DFT results

With HSE, we obtain for orthorhombic BiO$_4$N (space group Pcca) a computed direct band gap of 4.13 eV.

With HSE, we obtain for tetragonal rubidium gallium oxide (RbGaO$_2$) (space group I$\bar{4}$2d) a computed E$_g$ of 4.85 eV.